Crystal & System & Method & Remark & Binding energy of occupied level 37 (counted from the highest, with levels of like energy grouped) [eV] & Binding energy of occupied level 38 (counted from the highest, with levels of like energy grouped) [eV] & Binding energy of occupied level 39 (counted from the highest, with levels of like energy grouped) [eV] & Binding energy of occupied level 40 (counted from the highest, with levels of like energy grouped) [eV] & Binding energy of occupied level 41 (counted from the highest, with levels of like energy grouped) [eV] & Binding energy of occupied level 42 (counted from the highest, with levels of like energy grouped) [eV] \\
\hline
gaseous NiF(iPr-amd) & name: (N,N'-diisopropylacetamidinato)fluoronickel & G0W0@ωB97X-D3(BJ)//ωB97X-D3(BJ) & not checked against measurements & 16.6 & 17.0 & 17.1 & 17.7 & 19.0 & 20.4 \\